Crystal & Space group & System & Functional & Remark & Result \\
\hline
Sc$_{2}$Co$_{2}$Zn (100) & Immm & 11.8 Å thick & vdW-DF2 & - & E$_{vac}$ − E$_{F}$ 3.47 eV \\
In$_{5}$Te$_{6}$ & C2/m & neutral carbon interstitial, 33-atom supercell & vdW-DF2 & - & near-Fermi-level density of states (DOS, window half-width ≈ 0.4 eV) 0.289 states/eV per atom \\
LaFe2AlO6 & Imm2 & (100) surface, 11.1 Å film & PBEsol+DMFT & - & calculated band gap E$_{g}$ 3.04 eV \\
InSnSb (11$\bar{2}$0) & P3m1 & 4.3 Å thick & LDA & doubtful: it includes the strain energy of another functional's geometry & surface formation energy 0.50 J/m² \\
MoRu3Al2 & P4/mmm & (110) surface, 6.3 Å film & HSEsol & - & E$_{vac}$ − E$_{F}$ 5.00 eV \\
MgLaPd$_{2}$Al (100) & P4/nmm & 6.4 Å thick & r²SCAN & - & calculated band gap E$_{g}$ 0.00 eV \\
TeSe$_{2}$ & C2 & neutral oxygen interstitial, in the tellurium-rich limit, using a cell of 24 atoms & LDA & doubtful: it includes the strain energy of another functional's geometry & formation enthalpy -0.83 eV \\
Pt$_{2}$CuIn (100) & I4/mmm & 8.1 Å thick & r²SCAN & - & E$_{vac}$ − E$_{F}$ 4.75 eV \\